Calculated properties

BaSrO2 (space group Pmma) (1 + 1 superlattice) was studied in r2SCAN meta-GGA, where its mean Sr–neighbor distance (6 nearest neighbors) equals 2.665 Å.
MgBeGe2As4 (space group I-4) was studied in SevenNet-l3i5 (machine-learned potential) (remark: without LO-TO splitting), where its maximum zone-center phonon frequency (no LO-TO splitting) equals 450 1/cm.